Computed values

* Al (100) contact to 1L-α-In$_{2}$Se$_{3}$ (tetrahedral In down): r²SCAN+rVV10 with HSE06 band edges (remark: this method failed a lab check: a barrier's change between two contacts, against spectra) Schottky barrier height for electrons 0.336 eV, Schottky barrier height for holes 1.201 eV